Formula	Space group	Case	Functional	Remark	Result
Pb3Th	Pm-3m, no. 221	-	r²SCAN	-	highest phonon frequency 105 cm-1; mean phonon frequency 65 cm-1; Debye temperature of the mean phonon frequency 125 K; widest phonon gap 0 cm-1; zero point energy 12.1 meV/atom; isochoric specific heat at 298 K 0.116 J/(g K)
Bi3ScSe6	P2_1/m, no. 11	-	HSE06 + spin-orbit coupling	-	undoped Seebeck coefficient with scattering by density of states (300 K) -524 μV/K; undoped Seebeck coefficient with scattering by density of states (600 K) -238 μV/K; undoped Seebeck coefficient with scattering by density of states (900 K) -179 μV/K
spiroffite-type Co2O8Te3	-	-	r²SCAN+U and PBEsol+U	-	electronic permittivity 4.69; ionic permittivity 11.1; refractive index 2.17; birefringence 0.237; reflectance below the gap 0.136; electronic polarisability 25.2 Å³ per formula unit
Al2S2Te	I4_1md, no. 109	absolute temperature 300 K	r²SCAN+rVV10	-	median free path (heat carriers) 150 nm; median speed (heat carriers) 2.3 km/s; median lifetime (heat carriers) 65 ps
CaGa2	P6_3/mmc, no. 194	mobile electrons	r²SCAN + spin-orbit coupling	The undoped crystal's own electrons and holes change the coefficient by 10 μV/K or more up to 10²¹ per cm³ at 300 K, up to 10²¹ at 600 K and up to 10²¹ at 900 K, and the second set's often at heavier doping and lower temperature too. Those values hang on the overlap, and on giving electrons and holes the same relaxation time. r2SCAN can close a real gap. HSE06 gives these bands no gap	highest power factor over relaxation time (300 K) 6.7 ×10¹⁰ W/(m K² s); highest power factor over relaxation time (600 K) 23 ×10¹⁰ W/(m K² s); highest power factor over relaxation time (900 K) 43 ×10¹⁰ W/(m K² s)
iron orthosilicate	Pnma, no. 62	-	r²SCAN+U	-	rms displacement at 298 K (O, a) 0.089 Å; rms displacement at 298 K (O, b) 0.089 Å; rms displacement at 298 K (O, c) 0.076 Å
Nb4VO12	P1	-	r²SCAN+U and HSE06	signs depend on the cell's orientation	piezoelectric strain coefficient (d31) 3.2 pC/N; piezoelectric strain coefficient (d32) 7.9 pC/N; piezoelectric strain coefficient (d33) -9.9 pC/N; piezoelectric strain coefficient (d34) -23.7 pC/N; piezoelectric strain coefficient (d35) 4.1 pC/N; piezoelectric strain coefficient (d36) -6.8 pC/N
O20Sn7Ti3	Cmmm, no. 65	absolute temperature 300 K	r²SCAN	-	cubic forces at classical thermal displacements percent of harmonic 14; four phonon percent of heat carrying phonons scattering 4; tunnelling percent of conductivity 5